Simulation summary

La4SiO8 in Pnma, As on Si's site
functional: r2SCAN with HSE06 band edges
ZPL position for hole capture by a center of charge -3: 3.83 eV
Franck-Condon shift dFC for capture of a hole by a center of charge -3: 0.96 eV
average phonon energy for hole capture in charge state -3: 56 meV
classical barrier ΔEb for non-radiative hole capture in the -3 charge state: 2.16 eV
peak photon energy emitted if hole capture by the -3 charge state is radiative: 2.88 eV
free-to-bound emission linewidth at 300 K (hole capture in charge state -3): 0.61 eV

monoclinic HfO₂, S_{O} defect
functional: HSE06 hybrid DFT
remark: S_O(+8) may not be converged
metastable ε(+7/+8) − Ev: 1.33 eV
metastable Ec − ε(+7/+8): 4.35 eV

α-Al₂O₃, N_{O}-Ga_{Al} associate
functional: HSE06 hybrid DFT
binding energy of the complex ((Ga_{Al}–N_{O})••• from Ga_{Al}× + N_{O}•••, > 0 is attractive): 0.22 eV
binding energy of the complex ((Ga_{Al}–N_{O})•• from Ga_{Al}× + N_{O}••, > 0 is attractive): 0.21 eV
binding energy of the complex ((Ga_{Al}–N_{O})• from Ga_{Al}× + N_{O}•, > 0 is attractive): 0.14 eV
binding energy of the complex ((Ga_{Al}–N_{O})× from Ga_{Al}× + N_{O}×, > 0 is attractive): 0.11 eV
binding energy of the complex ((Ga_{Al}–N_{O})′ from Ga_{Al}× + N_{O}′, > 0 is attractive): 0.33 eV

O₄VY in Cmcm, (010) facet, outermost layer half a layer of Y, subsurface 2 O, from the bulk band edges
functional: HSE06 hybrid DFT
electron affinity (EA): 3.03 eV

Ba₂Bi₂O₅ in P2₁/c, (100) facet, outermost layer half a layer of O, subsurface Bi
functional: r2SCAN meta-GGA
directionally averaged tensile surface stress: -0.2 N/m

BaSrMgSi2O7 in P21, Al on Si's site, site 2a at 0.46 0.2 0.88
functional: r2SCAN with HSE06 band edges
ε(−1/0) − Ev: 2.00 eV
Ec − ε(−1/0): 4.30 eV

SrCa(O2)2 in C2/m, (100) surface, ending in O over O and SrCa, from the bulk band edges
functional: r2SCAN meta-GGA
IP: 4.71 eV

C22H18CuLu2N2O18 in P-1, (01-1) surface, ending in H (out of CH) over 3 H (out of CH4), C, CH (out of CH4), C (out of CH) and H
functional: r2SCAN+rVV10
cleavage energy per unit area: 18.7 meV/Å²
directionally averaged tensile surface stress: 0.1 N/m

4H-CSi, complex formed by an interstitial F atom and Si-site vanadium
functional: HSE06 hybrid DFT
binding energy of the complex ((V_{Si}–Fᵢ)•• from V_{Si}• + Fᵢ•, > 0 is attractive): 0.88 eV
binding energy of the complex ((V_{Si}–Fᵢ)• from V_{Si}× + Fᵢ•, > 0 is attractive): 1.27 eV
binding energy of the complex ((V_{Si}–Fᵢ)× from V_{Si}• + Fᵢ′, > 0 is attractive): 0.99 eV
binding energy of the complex ((V_{Si}–Fᵢ)′ from V_{Si}× + Fᵢ′, > 0 is attractive): 0.71 eV
binding energy of the complex ((V_{Si}–Fᵢ)′′ from V_{Si}′ + Fᵢ′, > 0 is attractive): 0.31 eV

cubic perovskite O₃PbTi, (210) facet, outermost layer half a layer of PbO, subsurface TiO₂, from the bulk band edges
functional: HSE06 hybrid DFT
electron affinity (EA): 3.12 eV

B₂CaLi₄O₆ in Pnnm, Be_{B} defect
functional: r2SCAN with HSE06 band edges
ε(0/+1) − Ev: 0.54 eV
Ec − ε(0/+1): 6.14 eV
ε(−1/0) − Ev: 1.50 eV
Ec − ε(−1/0): 5.18 eV

YScO2Se in P21/m, Se vacancy
functional: r2SCAN with HSE06 band edges
remark: further charges may be stable
ZPL energy for electron capture by the +2 charge state: 1.65 eV
lattice relaxation energy for electron capture by the +2 charge state: 0.60 eV
avg. phonon energy (e⁻ capture at q = +2): 37 meV
lower limit on the Huang–Rhys factor for electron capture by a center of charge +2: 16.3
classical barrier for nonradiative electron capture in the +2 charge state: 0.46 eV
emission peak energy for radiative electron capture in charge state +2: 1.05 eV

MoSi2-type AlAu₂, (101) facet, outermost layer half a layer of Al, subsurface Au
functional: r2SCAN meta-GGA
work function φ: 4.49 eV

LaO₁₂Sb₅ in R-3m, F_{O} defect, 18h position, fractional coordinates 0.12, 0.88, 0.13
functional: r2SCAN with HSE06 band edges
ZPL position for hole capture by a center of charge -1: 3.26 eV
Franck-Condon shift dFC for capture of a hole by a center of charge -1: 1.19 eV
average phonon energy for hole capture in charge state -1: 54 meV
lower-bound estimate of the Huang–Rhys parameter S for hole trapping in charge state -1: 22.1
classical barrier ΔEb for non-radiative hole capture in the -1 charge state: 0.89 eV
peak photon energy emitted if hole capture by the -1 charge state is radiative: 2.06 eV

F₂O₃Sr₂Ti in P4/nmm, Al_{Ti} defect
functional: r2SCAN with HSE06 band edges
remark: further charges may be stable
emission linewidth at 300 K for electron capture by the 0 charge state: 0.70 eV

GaN, Br_{N} defect
functional: HSE06 hybrid DFT
remark: further charges may be stable
ε(+1/+2) − Ev: 3.09 eV
Ec − ε(+1/+2): 0.11 eV
Ec − ε(0/+1): 0.03 eV

wurtzite ZnO in P63mc, Cu on Zn's site next to Sn on Zn's site
functional: HSE06 hybrid DFT
net spin moment at charge +2: 1 Bohr magnetons
net spin moment at charge +1: 0 Bohr magnetons

O₆WY₂ in P2₁2₁2₁, Va_{O} defect, site 4a: 0.08 0.84 0.03
functional: r2SCAN with HSE06 band edges
remark: further charges may be stable
free-to-bound emission linewidth at 300 K (hole capture in charge state +1): 0.73 eV

Ni₃S₂Tl₂ in R-3m
functional: r2SCAN meta-GGA
DOS at the Fermi level (SOC included): 0.50 per eV per atom

Cl₅InMgZn in C2/c
functional: r2SCAN+rVV10
formation energy relative to the convex hull: 24 meV per atom
E_coh: 3.19 eV/atom
volumetric mass density: 3.14 g cm⁻³

Cu₂GeHgSe₂Te₂ in C2, N_{Se} defect
functional: r2SCAN+rVV10 with HSE06 band edges
ε(−1/0) − Ev: 0.06 eV
Ec − ε(−1/0): 0.36 eV

Ca₂.₅Sr₁.₅IrO₆ in R-3c, randomly substituted solid solution
functional: HSE06 hybrid DFT
computed band-gap energy: 1.34 eV

Cu₂Ge₂La in I4/mmm, neutral Va_{Cu} defect, copper-rich environment
functional: r2SCAN meta-GGA
ΔEf: 0.87 eV

Mo₃O₁₂Sc₂ in Pbcn, hole trapped by its own lattice distortion
functional: r2SCAN meta-GGA
self-trapping energy EST: 0.63 eV
Et − Ev: 1.59 eV
structural distortion energy ΔE_dist: 0.96 eV
hopping activation energy Ea: 0.27 eV

O₆Si₂Zr in C2/c, Al_{Si} defect
functional: r2SCAN with HSE06 band edges
remark: further charges may be stable
ZPL energy for electron capture by the 0 charge state: 4.89 eV
lattice relaxation energy for electron capture by the 0 charge state: 1.34 eV
avg. phonon energy (e⁻ capture at q = 0): 87 meV
lower limit on the Huang–Rhys factor for electron capture by a center of charge 0: 15.5
classical barrier for nonradiative electron capture in the 0 charge state: 2.34 eV
emission peak energy for radiative electron capture in charge state 0: 3.54 eV

Ga₄S₇Sn in Pc, Mg_{Ga} defect, site 2a: 0.5 0.07 0.0
functional: r2SCAN with HSE06 band edges
number of singly occupied orbitals in the +1 charge state: 0.00
number of singly occupied orbitals in the 0 charge state: 1
number of singly occupied orbitals in the -1 charge state: 0.00

CsO₁₂P₄Tb in P2₁, (10-1) facet, outermost layer half a layer of O, subsurface 2 O, half a layer of O and TbP
functional: r2SCAN meta-GGA
E_surf: 0.56 J/m2

stannite-type Cu₂GeS₄Zn, (110) facet, outermost layer half a layer of Cu₂S₂, subsurface ZnGeS₂, from the bulk band edges
functional: r2SCAN meta-GGA
IP: 5.52 eV

baddeleyite (O₂Zr), Va_{Zr}-Si_{Zr} associate
functional: HSE06 hybrid DFT
remark: the host may rearrange around Si_Zr–v_Zr(0); the host may rearrange around v_Zr(0); v_Zr can rearrange into a lower defect
binding energy of the complex ((Si_{Zr}–Va_{Zr})× from Si_{Zr}× + Va_{Zr}×, > 0 is attractive): 0.86 eV

Cl₃EuO₁₂ in P6₃/m, (10-10) facet, outermost layer half a layer of O, subsurface half a layer of O and Cl, from the bulk band edges
functional: HSE06 hybrid DFT
IP: 10.61 eV

AgCaLaTe₃ in P2₁/m, Li_{Ca} defect, in the growth regime where the defect forms most readily
functional: r2SCAN+rVV10 with HSE06 band edges
remark: further charges may be stable
formation energy ΔEf with the Fermi level at the center of the bandgap: 0.27 eV

Ba₂Ni in P6₃mc
functional: r2SCAN+rVV10
heat of formation: 0.11 eV/atom